{"compound": "an O vacancy with added H near the interface of amorphous Hf0.5Zr0.5O2 on amorphous SiO2", "system": "0.3 Å into the amorphous Hf0.5Zr0.5O2 from interface 1", "method": "TASK", "remark": "one site in one model; the passivant doesn't stay bonded at the defect; includes a wider rearrangement of the stack; the same calculation in HSE06 missed its lab check", "transition level above valence band of amorphous Hf0.5Zr0.5O2 (+3/+1) [eV]": 1.74}
{"compound": "cleavage of H2O* into OH* and H* on the (10-15) face of ruthenium predosed with 1.2 chd per square nanometre", "system": "1.69 nm² cell, chd: 1,3-cyclohexadiene", "method": "r²SCAN+rVV10//rev-vdW-DF2", "remark": "the same calculation in rev-vdW-DF2 missed its lab check on clean surfaces' barriers", "activation barrier from the adsorbed reactant [eV]": 0.65, "reverse activation barrier from the separately adsorbed products [eV]": 1.58}
{"compound": "HCOOH* + I* → HCOO* + HI* over Mo(110) at an I precoverage of 5.3 per nm²", "system": "1.12 nm² cell", "method": "optB88-vdW//rev-vdW-DF2", "remark": "not checked against measurements; the layer rearranges into a higher form than its reference, and a lower one may exist", "reaction energy (each species adsorbed separately) [eV]": 0.60}
{"compound": "wurtzite AlN", "space_group": "P63mc", "system": "Zr on Al's site next to interstitial H, charge +1, spin 1/2, about Cs symmetry, nucleus: N with 3 Al at 1.90 to 1.92 Å and 1 Zr at 2.09 Å, 2.19 Å from the atom with the most spin", "method": "hybrid DFT (HSE06)", "remark": "this charge is never the stable one", "principal ¹⁴N hyperfine value (smallest in size) [MHz]": 3.64, "principal ¹⁴N hyperfine value (middle in size) [MHz]": 3.66, "principal ¹⁴N hyperfine value (largest in size) [MHz]": 12.6, "core-polarization part of the isotropic ¹⁴N hyperfine coupling [MHz]": -2.65}